DFT results

Q: What does LAK on r2SCAN geometries give for an O atom (neighbours Ga at 1.84 Å (which has 4 O), Ga at 1.90 Å (4 O), In at 2.11 Å (4 O); 2.3 Å from the defect) at an O vacancy (charge +2; the missing O was bonded to 1 In and 2 Ga; nearest metals In at 2.5 Å, Ga at 2.6 Å, Ga at 2.8 Å, Zn at 3.3 Å and Zn at 3.3 Å) in amorphous InGaZnO4 of low density (4.75 g/cm³) (remark: such values missed their lab check; a learned potential made the glass)?
A: The ¹⁷O quadrupole coupling C_Q (eQV_zz/h) is 5.85 MHz and the electric-field-gradient (EFG) asymmetry η is 0.17.